Simulation summary

Crystal & Symmetry & Case & Functional & Remark & Result \\
\hline
β-Si3N4 & P63/m & Mg on Si's site & HSE & - & full width at half maximum of the emission band at room temperature for electron capture at charge -1 0.70 eV \\
tetragonal BaTiO3 & - & Al at an interstitial site (Al_i) & DD-RSH-CAM & the perfect host is probably unstable at 0 K; a lower state may be missing; this method missed its lab check on levels & 300 K emission peak width (FWHM) for capture of a VBM hole by the +2 charge state 0.83 eV \\
h-BN & P6_3/mmc & Fe at an interstitial site (Fe_i) & HSE & a lower state may be missing; this method missed its lab check on levels & 300 K emission peak width (FWHM) for capture of a VBM hole by the 0 charge state 0.54 eV \\
hawleyite (CdS) & - & Sn dopant on a Cd site (Sn_Cd) & HSE & a charge may not be stable & 300 K emission peak width (FWHM) for capture of a VBM hole by the +1 charge state 0.49 eV \\
zincblende SiC & - & vanadium dopant on a Si site & DD-RSH-CAM & a lower state may be missing; this method missed its lab check on levels & 300 K emission peak width (FWHM) for capture of a VBM hole by the 0 charge state 0.44 eV \\
m-ZrO2 & - & Co at an interstitial site (Co_i) & DD-RSH-CAM & a lower state may be missing; this method missed its lab check on levels & 300 K emission peak width (FWHM) for capture of a VBM hole by the +1 charge state 0.67 eV \\
hexagonal La2O3 & P-3m1 & Pd on La's site & DD-RSH-CAM & a charge may not be stable & 300 K emission peak width (FWHM) for capture of a VBM hole by the -2 charge state 0.86 eV \\
rhombohedral LiNbO3 & R3c & In dopant on a Li site (In_Li) & HSE & - & 300 K emission peak width (FWHM) for capture of a VBM hole by the +1 charge state 0.53 eV \\
zincblende Ge0.5Si0.5 & - & C at an interstitial site (C_i) & HSE & a lower state may be missing; this method missed its lab check on levels & full width at half maximum of the emission band at room temperature for electron capture at charge +1 0.23 eV \\
ordered Hf0.5Zr0.5O2 & Cmmm & Ge dopant on a Zr site (Ge_Zr) & DD-RSH-CAM & - & full width at half maximum of the emission band at room temperature for electron capture at charge +1 0.78 eV \\
C & Fd-3m & substitutional Hf atom (Hf_C) & HSE & - & full width at half maximum of the emission band at room temperature for electron capture at charge +1 0.44 eV \\
ordered Ge0.25Si0.75 & P-4m2 & C at an interstitial site (C_i), chemically ordered alloy & HSE & a lower state may be missing; this method missed its lab check on levels & full width at half maximum of the emission band at room temperature for electron capture at charge +1 0.20 eV \\